Calculated properties

Within PET-OMat-S (machine-learned potential), MoCo9 (No. 187) is found to have a lowest Γ-point phonon frequency excluding acoustic modes (imaginary reported as negative) of 46.57 1/cm.
Within PET-OMat-S (machine-learned potential), CeNi4Cd (No. 216) (+0.75% strain applied along the [001] axis) is found to have a lowest Γ-point phonon frequency excluding acoustic modes (imaginary reported as negative) of 106.3 1/cm.
Within PBEsol+D3(BJ), KLaZr2O6 (No. 121) is found to have a lowest Γ-point phonon frequency excluding acoustic modes (imaginary reported as negative) of -97.09 1/cm.
Within revPBE+D3(BJ), SiS2 (No. 14) ((100)-plane biaxial strain: +1.5%, cell clamped out of plane) is found to have a lowest Γ-point phonon frequency excluding acoustic modes (imaginary reported as negative) of 91.39 1/cm.
Na2Cd3S4 (No. 215) was studied in PBEsol, where its lowest Γ-point phonon frequency excluding acoustic modes (imaginary reported as negative) equals 54.98 1/cm and its average ε∞ equals 5.364.
Within SevenNet-l3i5 (machine-learned potential), La4FeRu3Si4 (No. 121) is found to have a lowest Γ-point phonon frequency excluding acoustic modes (imaginary reported as negative) of 55.78 1/cm.
Within SevenNet-l3i5 (machine-learned potential), Ba2TiPbO6 (No. 225) is found to have a lowest Γ-point phonon frequency excluding acoustic modes (imaginary reported as negative) of 55.94 1/cm.
Within Stillinger-Weber (force field), Cd2HgZnSe4 (No. 8) is found to have a lowest Γ-point phonon frequency excluding acoustic modes (imaginary reported as negative) of 59.97 1/cm.
Within LDA, TiSnS4 (I-4) (+3% uniaxial strain along [001]) is found to have a lowest Γ-point phonon frequency excluding acoustic modes (imaginary reported as negative) of 69.35 1/cm.
RbLiTa2O6 (No. 123) was studied in PBEsol, where its lowest Γ-point phonon frequency excluding acoustic modes (imaginary reported as negative) equals -206.2 1/cm and its average ε∞ equals 5.567.
Within PBE+D3(BJ), InP (+1.2% [110]/[001] shear strain) is found to have a lowest Γ-point phonon frequency excluding acoustic modes (imaginary reported as negative) of 298.3 1/cm.
Cd2SSe (P4/mmm) (-1.6% uniaxial strain along [001]) was studied in PBEsol+SOC, where its lowest Γ-point phonon frequency excluding acoustic modes (imaginary reported as negative) equals 31.72 1/cm.